DFT results

Compound  Case  Theory  Remark  Result
initially bare TiN(100), then modified (N replaced by 3 F: 2.8 per nm²)  recoil ejection of F from the surface, kick along the outward normal to the F atom, which has 4 F-Ti bonds to the surface and lies 2.13 Å below the highest atom, 0.71 nm² cell at 0 K  r2SCAN molecular dynamics  not checked against measurements  estimated final outward KE of ejected F following a recoil of 8.945 eV 1.55 eV
hydroxylated α-Al2O3(0001), with 15.3 bridging OH per nm², then modified (added HF: 0.7 per nm²)  recoil ejection of F from the surface, kick along the outward normal to the F atom, which has 2 F-Al bonds to the surface and lies 3.22 Å below the highest atom, 1.37 nm² cell at 0 K  r2SCAN molecular dynamics  not checked against measurements  estimated final outward KE of ejected F following a recoil of 10.11 eV 0.64 eV; estimated final outward KE of ejected F following a recoil of 11.15 eV 1.68 eV
initially bare Mo(110), then modified (added F: 4.8 per nm²)  recoil ejection of F from the surface, kick along the outward normal to the F atom, which has 3 F-Mo bonds to the surface and is outermost, 0.84 nm² cell at 0 K  r2SCAN molecular dynamics  not checked against measurements  estimated final outward KE of ejected F following a recoil of 7.73 eV 2.33 eV